## PbMg2SiP4 in No. 82
B3LYP results
average volume per atom: 24.2 Å^3/atom